{"compound": "(110) facet of MgF₂", "system": "reaction Mg* + 2 F* + Zn(C2H5)2(g) → Mg vacancy + MgF(C2H5)(g) + ZnF(C2H5)(g) at a top Mg atom (originally bonded to 5 F), surface unit cell of 1.58 nm²", "method": "rev-vdW-DF2//r2SCAN+rVV10", "remark": "r2SCAN+rVV10 missed its lab check on which materials etch", "overall reaction energy per atom removed [eV]": 6.26}
{"compound": "NH₂/NH-terminated β-Si₃N₄(0001) (6.0 NH₂ nm⁻², 6.0 NH nm⁻²)", "system": "band of the Si-N stretch of NH2 bonded to Hf and Si (mixed with the motion of the slab's own bonds; 5 modes per cell) at the reacting site before the step N-HfCl3* + NH3 → N-HfCl2(NH2)* + HCl (earlier: HfCl4 binds at N-H and loses Cl as HCl), 1.5 nm² supercell", "method": "r2SCAN+rVV10", "remark": "such values missed their lab check in r2SCAN+rVV10", "harmonic wavenumber (intensity-weighted mean) [cm-1]": 791, "harmonic wavenumber with D in place of H [cm-1]": 761}
{"compound": "ZrSi2", "space_group": "Cmcm", "system": "free-standing 0.83 nm diameter [100] nanowire, 12 atoms per repeat, as Zr4Si8, 300 K, current along the wire", "method": "r²SCAN", "remark": "not checked against measurements; partly reconstructed from the ideal cut", "ballistic conductance (Fermi level shifted by -0.2 eV) [G₀]": 1.84, "ballistic conductance (Fermi level shifted by -0.1 eV) [G₀]": 2.10, "ballistic conductance (Fermi level shifted by +0.1 eV) [G₀]": 2.04, "ballistic conductance (Fermi level shifted by +0.2 eV) [G₀]": 2.76}
{"compound": "2H-AlN", "system": "Co_Al defect, μ_tot(q = +1) = 5 μB, μ_tot(q = 0) = 4 μB", "method": "DD-r2SCAN", "remark": "such values missed their lab check", "relaxation energy (charge +1, from the geometry of charge 0) [eV]": 0.55, "Huang Rhys factor (charge +1, from the geometry of charge 0)": 6.3, "effective phonon energy (charge +1, along the +1/0 configuration coordinate) [meV]": 77, "relaxation energy (charge 0, from the geometry of charge +1) [eV]": 0.57, "Huang Rhys factor (charge 0, from the geometry of charge +1)": 6.5, "effective phonon energy (charge 0, along the +1/0 configuration coordinate) [meV]": 80}
{"compound": "amorphous Nb2O5", "system": "reaction Nb-O + H2S → Nb-SH + H-O of one molecule with one Nb-O bond, at one 1.94 Å bond picked as typical, with the attacked Nb bonded to 7 O, and the leaving O to 2 Nb at an angle of 166° to the bond", "method": "r2SCAN on r2SCAN+rVV10 geometries", "remark": "barely checked against measurements; a learned potential made the glass; other bonds change too; probably about 0.2 eV too low, to judge by coupled cluster on molecules; the search is unsure in glasses with a metal; the attacked bond doesn't fully break", "transition-state energy (relative to the free gas and the empty glass) [eV]": 1.19, "activation barrier (from the molecule's lowest state beside the bond) [eV]": 0.33}
{"compound": "rutile SnO₂", "system": "As_O defect, q = +3, As relaxed off-site to a vacancy–interstitial-like geometry, no electron–phonon scattering, defect density 1e20 cm⁻³, T = 300 K, relaxation time approximation", "method": "HSE06 (partly with r2SCAN force constants) + T-matrix and Boltzmann transport", "remark": "the same calculation in r2SCAN missed its lab check on dopants that give free carriers; the defect's scattering is probably a little low", "phonon frequency (below which 50% of the heat is carried) [THz]": 2.3, "phonon mean free path (below which 50% of the heat is carried) [nm]": 34}
{"compound": "vacuum-separated Hf₀.₅Zr₀.₅O₂ (101) slab containing 6 cation planes and constructed from the tetragonal structure (space group P42/nmc)", "system": "indexed on a 3.6 × 3.6 × 5.2 Å cell, Hf and Zr in alternate planes, with 2 H2O taken up on each face, doped with 2 Y for Hf and 1 O vacancy per 45 Å² cell, dopants in the outermost cation layer at the face with the higher vacuum level before doping", "method": "LDA on r2SCAN+rVV10 geometries", "remark": "the same calculation in r2SCAN+rVV10 missed its lab check", "segregation energy from the film's middle (negative if favorable) [eV per Y]": -0.250}
{"compound": "amorphous mixed oxide of indium, gallium and zinc in the atomic proportions 2:1:3", "system": "O atom (bonded to 1 In and 2 Zn; to 1 In and 3 Zn without the defect; 3.24 Å from the defect) at an O vacancy (charge 0; the missing O was bonded to 3 In and 1 Zn; nearest metals In at 2.2 Å, In at 2.3 Å, Zn at 2.4 Å, Zn at 3.2 Å and Zn at 3.2 Å)", "method": "LAK on r2SCAN geometries", "remark": "such values missed their lab check; a learned potential made the glass; it may ionize in a larger cell; includes a lasting rearrangement of the glass", "quadrupole coupling C_Q of ¹⁷O [MHz]": -1.84}
{"compound": "interstitial F in amorphous In-Ga-Zn-O with an In:Ga:Zn atomic ratio of 3:1:1", "system": "site where it relaxes to a fluoride ion in charge state -1, F coordinated to two In atoms at 2.11 and 2.24 Å, E_F at the CBM, relative to ½F₂", "method": "HSE06 (relaxed in HSE06)", "remark": "a learned potential made the glass; not checked against measurements; one site in one model", "formation energy (charge -1) [eV]": -2.93}
{"compound": "TiAl3", "space_group": "I4/mmm", "system": "Sb on Al's site, the lowest of the inequivalent sites", "method": "RPBE on r2SCAN geometries", "remark": "not checked against measurements", "solution energy (against bulk Sb and bulk Al) [eV]": 0.36}
{"compound": "α-cristobalite SiO2(101) with 2.4 OSiMe3 and 2.4 OH per nm²", "system": "C atom (in a molecule with no bond to the surface; bonded to 3 H and C) of intact adsorbed BuNH2, coverage 0.61 per nm²", "method": "PBEsol ΔSCF on r2SCAN+rVV10 geometries", "remark": "its lab check passed, but had no case like this; one of several forms of this termination", "core-level C 1s binding energy (from the vacuum level of the adsorbate-free surface, calibrated to one measured line) [eV]": 290.05}
{"compound": "reaction AlH(iPr-amd)* → Al(iPr-amd)* + H* on Al-terminated NiAl(100)", "system": "iPr-amd: N,N'-diisopropylacetamidinate", "method": "harmonic transition-state theory on RPBE//rev-vdW-DF2", "log10 of the forward rate constant in s⁻¹ (200 °C)": 2.9, "log10 of the forward rate constant in s⁻¹ (300 °C)": 4.8, "log10 of the forward rate constant in s⁻¹ (400 °C)": 6.2, "log10 of the backward rate constant in s⁻¹ (300 °C, per site at unit coverages)": 5.5}
{"compound": "MoS2", "system": "recoiling S atom, 2H polytype, bonded to 3 Mo, 150-atom cell at 0 K, at r2SCAN+rVV10's lattice, kicked along [0.7 0.3 -1 0.48], 31° from pointing at a bonded neighbour, on a line that passes 0.8 Å from the S atom 4.4 Å ahead, one trajectory after a recoil of 51.4 eV", "method": "r2SCAN molecular dynamics", "distance of the struck atom from its site (at 3.88 fs) [Å]": 0.67, "distance of the struck atom from its site (at 5.25 fs) [Å]": 0.89, "distance of the struck atom from its site (at 8.29 fs) [Å]": 1.33, "distance of the struck atom from its site (at 11.81 fs) [Å]": 1.75, "distance of the struck atom from its site (at 17.3 fs) [Å]": 2.38, "distance of the struck atom from its site (at 26.81 fs) [Å]": 3.36}
{"compound": "Be/Ti co-doped rocksalt GaN with 8.33% Be and 8.33% Ti on the cation sites", "system": "0 GPa, Ga₄₀Be₄Ti₄N₄₈ quasirandom supercell, single configuration", "method": "r²SCAN", "remark": "the same calculation in r2SCAN+rVV10 missed its lab check", "energy relative to the wurtzite phase [meV per formula unit]": 790.3}
{"compound": "amorphous mixed oxide of indium, gallium and zinc in the atomic proportions 2:1:1", "system": "O atom (bonded to 3 In and 1 Zn at 2.02 to 2.31 Å), no defects, quench #8", "method": "HSE06 on r2SCAN geometries", "remark": "such values missed their lab check; a learned potential made the glass", "quadrupole coupling C_Q of ¹⁷O [MHz]": 2.48}
{"compound": "monoclinic Ga₂O₃", "system": "Zn_Ga defect, on Ga bonded to 4 O at 1.84 Å on average, magnetization 1 μB per cell at charge 0 and 0 μB per cell at charge -1, not the lowest-energy form at charge -1", "method": "HISS", "remark": "this method missed its lab check", "transition level above valence band (0/-1) [eV]": 1.65, "transition level below conduction band (0/-1) [eV]": 3.74, "experimental value": "Ga2O3 (β, C2/m): defect level above the valence band 0.79 eV (film, for Zn, deep acceptor, Zn on Ga site, Mg-Zn co-doped, optical absorption)"}
{"compound": "fully CH₃-functionalized Si(111), one CH₃ per top-layer atom", "system": "surface C atom (bonded to 3 H, and to F of the adsorbate; 3.1 Å above the adsorbate-free surface's top heavy atom) beside reacted XeF2 (split into Xe (with no bond to the surface), CH3F (with CH3 from the slab, with no bond to the surface) and F (on Si)), surface coverage 0.87 nm⁻²", "method": "HSE06 ΔSCF on r2SCAN+rVV10 geometries", "remark": "its lab check passed, but had no case like this; other products may be lower; less sure, as electrons probably drifted into a level that the hole pulls down", "core-level C 1s binding energy (from the vacuum level of the adsorbate-free surface, calibrated to one measured line) [eV]": 292.08}
{"compound": "near-interface Ga dangling bond backed by three N, SiO₂ on the polar faces of Al₀.₂₅Ga₀.₇₅N", "system": "0.6 Å into the Al0.25Ga0.75N from interface 1, the metal face, (0001), of Al0.25Ga0.75N against SiO2, total charge 0, reaction: among the atoms of Ga-H + HCl, a step that breaks Ga-O, Ga-H and Cl-H and forms Al-Cl and H-H", "method": "r2SCAN+rVV10", "remark": "one path at one site in one model; a more direct path may be much lower; an end point may not be fully relaxed; may include a change elsewhere in the stack; more than one step, with one saddle converged; the path dips below its end; not checked against measurements", "reverse barrier [eV]": 1.35}
{"compound": "Rh(111) (clean)", "system": "gain peak (mostly the umbrella of CH3 bonded to two Rh) in the infrared difference spectrum (after less before, reacting groups only, field normal to the surface, 20 cm-1 line width) of the step OMe* → O* + CH3* (earlier: OMe is adsorbed alone), 1.0 nm² supercell", "method": "r2SCAN+rVV10", "remark": "not checked against measurements; the product may have lower forms", "infrared intensity gained (per cell, as that of one line of the same height) [km/mol]": 3.2}
{"compound": "indium gallium oxide (amorphous, 1 In per 1 Ga)", "system": "In atom (bonded to 4 O; to 5 O without the defect; 3.89 Å from the defect) at an O vacancy with one H 3.3 Å away (charge -1; as H on metal; the missing O was bonded to 1 In and 2 Ga; the metals nearest to the vacant site are In at 1.5 Å, Ga at 1.7 Å, Ga at 2.7 Å, Ga at 3.5 Å and In at 3.7 Å)", "method": "HSE06 on r2SCAN geometries", "remark": "such values missed their lab check, which had only other elements; a learned potential made the glass; metals trap two of the electrons, and in HSE06 such forms are almost never as stable as charge +1", "quadrupole coupling C_Q of ¹¹⁵In [MHz]": 279}
{"compound": "the second intermediate in the aqueous cleavage of the Si-O bond of SiF3-OAl(OH)2(H2O) (a cluster model of a silicate of Al) by HF with H3O⁺", "system": "3 further explicit waters, etchant at 1 mol/L, its parts already together, associative path; at this point: adduct", "method": "B3LYP-D4/C-PCM", "Si-O distance (bond to the leaving group) [Å]": 1.707}
{"compound": "Ti(NMe2)4 adsorbed on GaN(0001), with OH on three in four of the top Ga atoms and H2O on the rest", "system": "coverage 0.95 per nm², reacted: TiC8H25N4 (with H from the surface, on O)", "method": "r2SCAN+rVV10", "remark": "not checked against measurements; the slab has an unscreened polarization field; the surface is metastable, as it has a lower form; other products may be lower", "reactive adsorption energy from the gas (negative if exothermic) [eV]": -1.34}
{"compound": "otherwise clean GaAs(111)A 2×2 surface", "system": "reaction H2(g) + CH3* → H* + CH4(g) (exchange with a surface group; the molecule's H atom bonds to the surface group's C atom, and the rest of the molecule stays on the surface) at a surface Ga atom, adjacent As-H group, surface supercell of 1.66 nm²", "method": "r2SCAN+rVV10", "H-C distance at the transition state (a bond that the reaction forms) [Å]": 1.47, "H-H distance at the transition state (a bond that the reaction breaks) [Å]": 0.99, "Ga-C distance at the transition state (a bond that the reaction breaks) [Å]": 2.21, "lower bound on the transition state's imaginary frequency [cm-1]": 1109}
{"compound": "clean C54-TiSi₂(001)", "system": "surface Ti atom (bonded to 8 Si, and to Se of the adsorbate; level with the adsorbate-free surface's top heavy atom) beside intact adsorbed H2Se, surface coverage 0.64 nm⁻²", "method": "r2SCAN on r2SCAN+rVV10 geometries", "remark": "the thin slab distorts; the surface is metastable, as it has a lower form; at best metastable, as a reacted form is lower", "Bader charge of Ti (ground state) [e]": 1.25, "Bader charge of Ti (with the core hole, counting its charge) [e]": 0.85}
{"compound": "Si-O bond breaking by H₂F₃⁻(aq) in SiO₂ modeled as a Si(OH)₂F-OSi(OH)₃ cluster", "system": "explicit solvation by 3 further H2O, 1 mol dm⁻³ etchant, by an associative mechanism", "method": "PBE0-D3(BJ)/SMD//B3LYP-D4", "remark": "this method missed its lab check", "Gibbs energy barrier at 25 °C (largest rise from the reactants or any minimum reached first) [kJ/mol]": 38.2, "log10 of the Eyring rate per bond in s⁻¹ (25 °C, 1 mol/L of etchant)": 6.1}
{"compound": "the aqueous conversion of [Ca(SO4)(H2O)7] (square antiprismatic, singlet, ligand bound by 1 sulfuryl O) to [Ca(SO4)(H2O)6] (capped trigonal prismatic, singlet, ligand bound by 1 sulfuryl O)", "system": "balanced by liquid water; ligand, in any protonation state: sulfate", "method": "LC-ωPBE-D3(BJ)/SMD//B3LYP-D4 with no outer waters", "remark": "not checked against measurements", "standard Gibbs energy change at 25 °C [kJ/mol]": -10.0}
{"compound": "amorphous mixed oxide of indium, gallium and zinc in the atomic proportions 5:1:3", "system": "O atom (bonded to 3 In and 1 Zn; 3.40 Å from the defect) at an O vacancy with one H 3.8 Å away (charge -1; as H on metal; the missing O was bonded to 1 Ga and 2 Zn; the metals nearest to the vacant site are In at 1.6 Å, In at 1.8 Å, Zn at 1.9 Å, Zn at 3.5 Å and In at 3.6 Å)", "method": "HSE06 on r2SCAN geometries", "remark": "such values missed their lab check; a learned potential made the glass; it may ionize in a larger cell; metals trap two of the electrons, and in HSE06 such forms are almost never as stable as charge +1", "quadrupole coupling C_Q of ¹⁷O [MHz]": 1.80}
{"compound": "fluorinated w-ZnO(101̄0), 11.9 F nm⁻²", "system": "surface O atom (bonded to 2 Zn, and to Si of the adsorbate; 1.3 Å below the adsorbate-free surface's top heavy atom) beside reacted SiCl4 (split into Cl3Si (on O) and Cl (on Zn)), surface coverage 0.75 nm⁻²", "method": "PBEsol ΔSCF on r2SCAN+rVV10 geometries", "remark": "its lab check passed, but had no case like this; the surface is metastable, as it has a lower form; other products may be lower", "core-level O 1s binding energy (from the vacuum level of the adsorbate-free surface, calibrated to one measured line) [eV]": 538.35, "core-level O 1s binding-energy shift (relative to the substrate's own line) [eV]": 1.15}
{"compound": "CoSi", "space_group": "P2₁3", "system": "carbon atoms inserted at random interstitial positions, 6.2 defects per 100 lattice sites, initialized ferromagnetically, no phonons, orientationally averaged, Mott two-current model without spin mixing", "method": "LDA + Kubo-Greenwood on PBEsol geometries", "remark": "not checked against measurements; spin mixing could raise it; unreliable and perhaps mostly an artifact, as the method gives even the perfect crystal a sizable resistivity; the host has few or slow carriers, so it may be off severalfold; the interstitials may not be on their most stable site; another site could change it twofold or more; a cell changed shape, which a film might not allow; not fully relaxed", "residual resistivity [μΩ cm]": 364, "residual resistivity per defect concentration [μΩ cm per % of sites]": 58}
{"compound": "the gas-phase protolysis GeH(OCH3)3 + CH3OH → Ge(OCH3)4 + H2", "method": "ωB97X-D3(BJ)", "activation entropy at 298 K and 1 bar (from separated reactants, singlet path) [J/(mol K)]": -174.3, "zero-point contribution to the activation enthalpy (from separated reactants, singlet path) [kJ/mol]": -6.9}
{"compound": "iodine adatom on Si-terminated NiSi₂(111) bearing 6.1 preadsorbed iodine atoms per square nanometre", "system": "1.15 nm² surface supercell", "method": "r2SCAN+rVV10//rev-vdW-DF2", "remark": "the same calculation in rev-vdW-DF2 missed its lab check on clean surfaces", "adsorption energy (negative if bound) [eV]": -2.10, "change in adsorption energy from the clean surface (positive if weaker) [eV]": 0.49}
{"compound": "B–O scission by aqueous F⁻ in borosilicate glass modeled as the B(OH)₂–OSi(OH)₃ cluster", "system": "explicit solvation by 6 further H2O, 1 mol dm⁻³ etchant, by an associative mechanism", "method": "ωB97M-V/SMD//B3LYP-D4", "remark": "this method missed its lab check", "Gibbs energy barrier at 25 °C (largest rise from the reactants or any minimum reached first) [kJ/mol]": 56.4, "log10 of the Eyring rate per bond in s⁻¹ (25 °C, 1 mol/L of etchant)": 2.9, "log10 of the second-order Eyring rate constant per bond in L mol⁻¹ s⁻¹ (25 °C, dilute limit)": 4.6}